Calculated properties

Within RPBE, a single Ge adatom on the Ni(111) surface is found to have a distance to the nearest Ni atom (at its lowest site) of 2.35 Å, a height above the clean surface's outermost atom (at its lowest site) of 1.86 Å, a Bader charge (at its lowest site) of 0.27 e, a magnitude of its Hirshfeld spin moment (at its lowest site) of 0.11 μB and an energy in the hcp hollow less that in the fcc hollow of 0.003 eV. a single S adatom on clean NiAl(110) was studied in r2SCAN+rVV10, where its distance to the nearest Ni atom (at its lowest site) equals 2.24 Å, its height above the clean surface's outermost atom (at its lowest site) equals 1.40 Å, its Bader charge (at its lowest site) equals -1.16 e and its magnitude of its Hirshfeld spin moment (at its lowest site) equals 0.00 μB.